Calculated properties

Crystal  Case  Theory  Remark  Result
2H-AlN  Re substituting for Al, total spin moment of 0 μB in the 0 charge state and 1 μB in the -1 charge state, with a metastable structure in the -1 charge state  HISS  from an extrapolated curve; such barriers missed their lab check, and real ones can be far lower  classical activation energy for electron capture at charge 0, from the CC diagram 0.20 eV
ferroelectric orthorhombic HfO2  interstitial H atom adjacent to La substituting for Hf, charge -2, C1 symmetry, local vibrational mode: the highest of 3  HSE06 at r²SCAN's lattice  -  harmonic frequency 1473 cm^-1
bare cubic TaN(100), distorted  C atom (in C2H6N; bonded to 3 H and N; one of 2 alike) of reacted Sn(NMe2)4 (split into C6H18N3Sn (on Ta) and C2H6N (on Ta)), coverage 0.65 per nm²  RPBE ΔSCF on r²SCAN+rVV10 geometries  not checked against measurements; the thin slab distorts; the surface is metastable, as it has a lower form; the slab is probably too thin, so it may be 0.4 eV off; other products may be lower  Fermi-referenced carbon 1s binding energy plus the adsorbate-free surface's work function, minus the 1s binding energy of carbon bonded to 3 H and N in gaseous Sn(NMe2)4 -1.77 eV
sapphire (Al2O3)  interstitial Ni atom, charge +1, spin 1/2, about Ci symmetry, nucleus: Al with 6 O at 1.84 to 1.99 Å, 3.68 Å from the atom with the most spin, mean of 2 alike  DD-PBE0 on HSE06 geometries  the sign means little, as η is near 1  e²qQ/h of ²⁷Al 2.22 MHz
anatase-type TiO2 with S occupying 1 of the O sites in 16 formula units  stress-free, space group P1, the ideal anatase cell's axes a ≤ b  DFT-PBEsol  not checked against measurements; functionals give different space groups; includes local shifts around the defects  mean polar off-centring of titanium along the a axis 0.043 Å; average b-axis polar displacement of titanium atoms 0.006 Å; average polar displacement of Ti along c 0.001 Å
an O vacancy near the interface of amorphous ZrO2 on amorphous Al2O3  0.9 Å into the amorphous Al2O3 from interface 1  HISS  one site in one model; a metastable level in HSE06; includes a wider rearrangement of the stack; the same calculation in HSE06 missed its lab check  (+1/0) charge transition level above the VBM of amorphous ZrO2 4.31 eV
amorphous Ga-Zn-O with Ga:Zn = 1:2  O atom (neighbours Ga at 1.85 Å (which has 4 O), Ga at 1.92 Å (4 O), Ga at 2.00 Å (4 O); 2.51 Å from the defect) at interstitial H (charge -1; as H on metal; nearest metals Zn at 1.7 Å, Ga at 1.8 Å, Ga at 2.7 Å, Zn at 2.8 Å and Zn at 3.0 Å)  HSE06 on r²SCAN geometries  such values missed their lab check; a learned potential made the glass; usually not the lowest form at this charge; includes a lasting rearrangement of the glass  NQCC C_Q for ¹⁷O 5.79 MHz; quadrupolar asymmetry 0.19
gas-phase dissociative electron attachment e⁻ + CrO2(OH)(OiPr) → CrO(OH)(OiPr) + O⁻  -  PBE0-D3(BJ)//ωB97X-D3(BJ)  not checked against measurements; the double hybrid and the other functionals disagree  0 K thermochemical limit for the reaction 2.74 eV
the aqueous conversion of [VF2(OH)(H2O)3] (octahedral, triplet) to [VF2(OH)(H2O)2] (trigonal bipyramidal, triplet)  balanced by liquid water  r²SCAN-D4/SMD//B3LYP-D4 with no outer waters  not checked against measurements  standard free energy change ΔG° at 25 °C 5.5 kJ/mol
amorphous InGaZnO4 of low density (5.53 g/cm³)  Zn atom (neighbours O at 1.94, 1.95, 2.02 and 2.06 Å; nearest metal Ga at 3.03 Å; 3.72 Å from the defect) at an O vacancy holding one H (charge 0; as H on metal; the missing O was bonded to 4 In; nearest metals In at 2.2 Å, In at 2.3 Å, In at 2.6 Å, In at 2.7 Å and Ga at 3.6 Å)  DFT-r2SCAN  a learned potential made the glass; this form is never the stable one in HSE06  s-like net spin within the atom's PAW radius 0.003 electrons; p-orbital spin population in the atom's PAW sphere 0.003 electrons; d-orbital spin population in the atom's PAW sphere 0.002 electrons
regular hafnium–oxygen bond near the interface of HfO2 on GaN(0001)  1.4 Å into the amorphous HfO2 from interface 1, the Ga face, (0001), of GaN against HfO2, total charge 0, reaction: among the atoms of Hf-O + H2, a step that breaks H-H and forms O-H, Hf-H and Hf-H  RPBE  one path at one site in one model; not checked against measurements  energy of reaction (final minus initial state) -0.06 eV
monoclinic ZrO2  Sc substituting for Zr adjacent to N substituting for O, charge +1, spin 1/2, on the O site with 3 Zr at a mean 2.09 Å, about C1 symmetry, nucleus: N with 1 O at 1.38 Å, 1 Sc at 2.13 Å and 1 Zr at 2.25 Å, part of the defect and with the most spin  DFT-HSE06  -  a_iso(¹⁴N) 31.8 MHz; ¹⁴N anisotropic hyperfine constant b (A∥ = a + 2b) 40.0 MHz; quadrupolar coupling constant C_Q for nitrogen-14 -7.22 MHz; η_EFG 0.48; spin-up minus spin-down electron count in the atom's Voronoi cell 0.787 electrons; spin-up minus spin-down s occupation in the atom's PAW sphere 0.021 electrons